First-principles data

We ran PBEsol on r²SCAN+rVV10 geometries on a free-standing (100) film of 6 cation layers cut from monoclinic (P21/c) Hf0.5Zr0.5O2 (Hf and Zr in alternate planes, bare) (remark: not checked against measurements) and found that its surface energy per unit area (mean of both faces) is 1.7 J/m2, its relative energy with the bulk monoclinic (P21/c) phase set to zero is 484.4 meV per cation and its vacuum-level difference ΔE_vac between the two sides (absolute value) is 0.00 eV.